Ge$_2$PbC$_3$ (space group P3m1) was studied in TPSS, where its near-Fermi-level density of states (DOS, window half-width ≈ 0.4 eV) equals 0.177 states/eV per atom.

A neutral In vacancy in AuCu3-type YIn$_3$ (32 atoms/cell) was studied in DFT (PBE) (remark: doubtful), where its near-Fermi-level density of states (DOS, window half-width ≈ 0.4 eV) equals 0.457 states/eV per atom.

TaMoS$_2$Se$_2$ (space group P3m1) was studied in optB88-vdW, where its near-Fermi-level density of states (DOS, window half-width ≈ 0.4 eV) equals 0.358 states/eV per atom.

A Pb-for-Ge substitution (site 1 of 2) in PtPd$_3$Ge$_2$Si$_2$ (space group Pm) (25% Pb-doped) was studied in LAK, where its near-Fermi-level density of states (DOS, window half-width ≈ 0.4 eV) equals 0.296 states/eV per atom.

Within r2SCAN+SOC, the Ru-Ir-Cu-Al compound Ru$_4$IrCu$_3$Al$_6$ (space group Amm2) is found to have a near-Fermi-level density of states (DOS, window half-width ≈ 0.4 eV) of 0.450 states/eV per atom.

tantalum niobium chromium nitride (Ta$_2$NbCr$_3$N$_6$) (space group P31m) was studied in SCAN, where its near-Fermi-level density of states (DOS, window half-width ≈ 0.4 eV) equals 0.438 states/eV per atom, its near-E$_F$ spin polarization equals 2.68 % and its largest local magnetic moment (spin contribution) equals 2.197 Bohr magnetons.

Neutral antisite Sn on the Au sublattice in delta-AuSn (32 atoms/cell) was studied in DFT (PBEsol), where its near-Fermi-level density of states (DOS, window half-width ≈ 0.4 eV) equals 0.379 states/eV per atom.

A Si-for-Sb substitution in permingeatite (Cu$_3$SbSe$_4$) (1 out of 4) was studied in DFT (r2SCAN), where its near-Fermi-level density of states (DOS, window half-width ≈ 0.4 eV) equals 0.346 states/eV per atom.

Ta substituting for Nb in NbVN2 (space group P-6m2) (11.1% Ta) was studied in r2SCAN+rVV10, where its near-Fermi-level density of states (DOS, window half-width ≈ 0.4 eV) equals 0.178 states/eV per atom.

Within DFT (PBEsol), a Ni-for-Fe substitution in filled skutterudite NaFe$_4$Sb$_{12}$ (12.5% Ni-doped) is found to have a near-Fermi-level density of states (DOS, window half-width ≈ 0.4 eV) of 0.655 states/eV per atom, a near-E$_F$ spin polarization of -44.87 %, a net spin magnetisation per cell of 3.91 Bohr magnetons and a largest local magnetic moment (spin contribution) of 0.758 Bohr magnetons.

the Co-Pd-Ni compound CoPdNi (space group P$\bar{3}$m1) was studied in DFT (PBE), where its near-Fermi-level density of states (DOS, window half-width ≈ 0.4 eV) equals 1.256 states/eV per atom, its near-E$_F$ spin polarization equals -65.28 % and its largest local magnetic moment (spin contribution) equals 1.840 Bohr magnetons.

Ga$_7$AsSb$_6$ (space group R3m) was studied in r2SCAN+rVV10, where its near-Fermi-level density of states (DOS, window half-width ≈ 0.4 eV) equals 0.025 states/eV per atom.

Within DFT (PBE), a substitutional Zn dopant in fcc titanium (1 out of 27) is found to have a near-Fermi-level density of states (DOS, window half-width ≈ 0.4 eV) of 1.608 states/eV per atom.

Within WC, a neutral Al vacancy in Ni-Al compound NiAl$_2$ (space group P$\bar{3}$m1) (27 atoms/cell) is found to have a near-Fermi-level density of states (DOS, window half-width ≈ 0.4 eV) of 0.459 states/eV per atom.

Within DFT (PBE), Cu substituting for Ni in Co3Ni2Si10 (space group P-1) (1 in 4) is found to have a near-Fermi-level density of states (DOS, window half-width ≈ 0.4 eV) of 0.184 states/eV per atom.

Within revTPSS, the Ru-Rh-Al compound RuRhAl$_2$ (space group P4/mmm) (remark: doubtful: the average over energy may be far from the value at the Fermi level itself, and can even change the other way) is found to have a near-Fermi-level density of states (DOS, window half-width ≈ 0.4 eV) of 0.476 states/eV per atom.

Within DFT (PBE), a Te-for-Sb substitution (site 1 of 5) in indium gallium antimonide (In$_4$GaSb$_5$) (space group R3m) (20% Te-doped) (remark: doubtful) is found to have a near-Fermi-level density of states (DOS, window half-width ≈ 0.4 eV) of 0.272 states/eV per atom.

Within DFT (PBE), a neutral Zr vacancy (site 1 of 4) in HfZr$_4$C$_2$N$_3$ (space group Cm) (30 atoms/cell) is found to have a near-Fermi-level density of states (DOS, window half-width ≈ 0.4 eV) of 0.222 states/eV per atom.

Within RPBE, AgCuAs2S2 (space group Pmn21, No. 31) is found to have a near-Fermi-level density of states (DOS, window half-width ≈ 0.4 eV) of 0.081 states/eV per atom.

Within DFT (r2SCAN), an Al-for-Si substitution (site 1 of 2) in TiSi$_2$TaC$_4$ (space group P3m1) (25% Al-doped) is found to have a near-Fermi-level density of states (DOS, window half-width ≈ 0.4 eV) of 0.279 states/eV per atom.

Neutral antisite Si on the Ti sublattice in Ti$_2$SiGe (space group P2/m) (biaxially strained by +1.5% in the (001) plane (ordered-cell indices), supercell of 24 atoms) was studied in DFT (LDA), where its near-Fermi-level density of states (DOS, window half-width ≈ 0.4 eV) equals 0.610 states/eV per atom.

Within DFT (PBEsol), neutral antisite Cu on the P sublattice in calcium copper phosphide (CaCuP) (space group P6$_3$/mmc) (24 atoms/cell) is found to have a near-Fermi-level density of states (DOS, window half-width ≈ 0.4 eV) of 0.243 states/eV per atom.

Within r2SCAN+SOC, a Sb-for-Mo substitution in niobium molybdenum nitride (NbMoN$_2$) (space group P$\bar{6}$m2) (1 out of 9) is found to have a near-Fermi-level density of states (DOS, window half-width ≈ 0.4 eV) of 0.346 states/eV per atom.

Within optB88-vdW, a neutral As vacancy in Na$_2$Re$_2$AsP (space group P4mm) (+3% biaxial strain in the (001) plane, 24-atom supercell) is found to have a near-Fermi-level density of states (DOS, window half-width ≈ 0.4 eV) of 0.596 states/eV per atom.